[r²SCAN ΔSCF on r²SCAN+rVV10 geometries] α-quartz SiO2(10-10) with 7.6 vicinal ≡Si-OH per nm², Cl atom (bonded to Hf; 2.3 Å above the adsorbate-free surface's top heavy atom; one of 3 alike) of intact adsorbed HfCl4, coverage 0.76 per nm² (remark: not checked against measurements): Cl 2p3/2 XPS chemical shift referenced to the Cl atom bonded to Hf in the free HfCl4 molecule = -1.17 eV, initial-state contribution to the Cl 2p3/2 core-level shift relative to Cl bonded to Hf in gas-phase HfCl4 = -0.44 eV, Cl 2p3/2 core-level shift minus its initial-state part, relative to Cl bonded to Hf in gas-phase HfCl4 = -0.73 eV
[ωB97X-D3(BJ)] formation of SiH2ISiHClI from SiH2I2 and SiHCl via gas-phase insertion: Si–I interatomic distance for the bond that reacts in the first reactant = 2.41 Å, Si–I Mayer bond order in the first reactant (reacting bond) = 1.18, net charge on the Si atom in reactant 1 by Hirshfeld partitioning = 0.24 e
[LAK on r²SCAN geometries] amorphous 1:3:6 indium-gallium-zinc oxide, Zn atom (bonded to 4 O; 3.39 Å from the defect) (the lower in coupling of 2 such) at an O vacancy holding one H (charge -1; as H on metal; the missing O was bonded to 1 Ga and 2 Zn; nearest metals Ga at 1.8 Å, Zn at 1.9 Å, Zn at 2.5 Å, Ga at 2.9 Å and Zn at 3.4 Å) (remark: such values missed their lab check; a learned potential made the glass; it may ionize in a larger cell; metals trap two of the electrons, and in HSE06 such forms are almost never as stable as charge +1): C_Q(⁶⁷Zn) = 13.5 MHz
[r²SCAN with a full core hole] amorphous indium-zinc oxide (2:1 In:Zn), O atom (neighbours Zn at 1.94 Å (which has 4 O), In at 2.11 Å (6 O), In at 2.15 Å (5 O)), defect-free, quenched sample 3, 1 eV broadening, energy scale calibrated to ZnO's measured peak (remark: such values missed their lab check; a learned potential made the glass): leading-edge position of the O K-edge XAS at σ_abs = 0.25 Mb = 531.07 eV, spectral centroid E_c of the oxygen K-edge absorption in the range 528 to 548 eV = 538.20 eV, oxygen K-edge absorption peak energy (1st of 2 peaks) = 533.4 eV, photon energy of O K-edge absorption peak 2 of 2 = 537.9 eV